DFT results

DFT (r2SCAN) predicts that Cu₄Zr₃Ge₄(121) surface (Immm, No. 71) (remark: on (121), nearest to Cu) has a dissociative chemisorption energy of NH₃ with fragments on neighbouring sites at the r²SCAN level of -1.73 eV.